Calculated properties

crystal  symmetry  theory  remark  highest zone-center phonon [cm⁻¹]
NbTi5C6  C2/m, no. 12  PET-OMat-S (machine-learned potential)  without LO-TO splitting  721
BaCuBiTe3  P21/m, no. 11  PET-OMat-S+D3(BJ) (machine-learned potential)  without LO-TO splitting  161
Y3C2  R-3m, no. 166  PBEsol  without LO-TO splitting  525
Ba3Au2Ge4  C2/m, no. 12  PET-OMat-S (machine-learned potential)  without LO-TO splitting  208
Sr2NiCu  R3m  PBEsol  without LO-TO splitting  211
Hf4NbC2N3  I4mm, no. 107  PBEsol  without LO-TO splitting  652
Ti4WGe3  I4/mcm, no. 140  PET-OMAD-S (machine-learned potential)  without LO-TO splitting  313
TiTaW4  Cmmm, no. 65  PBEsol  without LO-TO splitting  267